DFT results

With HSE06, we obtain for Ti2Ge3SiF18 (P-1, #2) a calculated band gap Eg of 5.17 eV.